DFT results

Compound; Space group; System; Theory; Remark; Result
C₇H₈O₂Te; P1̄; +0.75% uniaxial strain along [010]; HSE06+D3; -; "theoretical minimum direct band gap 3.026 eV; energy relative to the unstrained structure -0.054 meV per atom; uniaxial stress (+ tensile, − compressive) 0.194 GPa"
ScHg₂RbTe₄; I222; -; GW (G0W0@PBEsol); -; theoretical minimum direct band gap 2.631 eV
SnFeCaSrO₆; F4̄3m; -; AM05; doubtful: it includes the strain energy of another functional's geometry; formation energy per atom -2.12 eV atom⁻¹
PbTiBa₂O₆; P4/mmm; -; MS2; -; theoretical minimum direct band gap 0.605 eV